formula	symmetry	case	method	volume [Å³/atom]
Ge1 O4 Si1	#65	-1% biaxial strain in the (001) plane	GAM	8.8